1. InZnRhSr(11-20) surface (space group R3m, no. 160), 6.6 Å film: r²SCAN+D3(BJ) near-Fermi-level density of states (DOS, window half-width ≈ 0.2 eV) 0.608 states/eV per atom